Simulation summary

HSE03 gives MgBi2O6 [P42/mnm] a theoretical energy gap of 0.8 eV. When it is measured, the optical gap is 1.8 eV (diffuse reflectance).
HSE06@PBE predicts that alpha-cristobalite silicon dioxide has a theoretical energy gap of 7.3 eV. Measurements on SiO2 (phase not stated) find a band gap of 9.0 eV (indirect).